First-principles data

trigonal Bi4As2Se3 in No. 164; r2SCAN+rVV10; volume: 28.0 Å³/atom